PBE gives hexagonal Cr2N a formation energy from the elements of -0.4 eV/atom. Experiment gives Cr2N (P-31m) a formation enthalpy of -30.8 kcal/mol (298.15 K, combustion calorimetry).